Computed values

scandium ruthenium palladium carbide (Sc2RuPdC) (#123) was studied in r2SCAN, where its shortest Ru–C bond length equals 1.91 Å, its shortest Sc–C bond length equals 2.26 Å and its shortest Sc–Pd bond length equals 2.96 Å. Within r2SCAN, TaO2(OH) (#1) is found to have a shortest O–H bond length of 0.98 Å and a shortest Ta–O bond length of 1.84 Å. rubidium nickel uranium sulfide (Rb2Ni2US4) (#12) was studied in r2SCAN, where its shortest Ni–S bond length equals 2.29 Å, its shortest U–S bond length equals 2.69 Å and its shortest Rb–S bond length equals 3.31 Å. Within r2SCAN, the Mn-Ni-Ga compound MnNi4Ga (#12) is found to have a shortest Ni–Ga bond length of 2.49 Å, a Ni–Ni nearest-neighbor distance of 2.49 Å and a shortest Mn–Ni bond length of 2.51 Å.